DFT results

Compound	Symmetry	Method	Surface formation energy [J m-2]
BiInTe (01-14) surface	P3m1, No. 156	r2SCAN+rVV10	0.49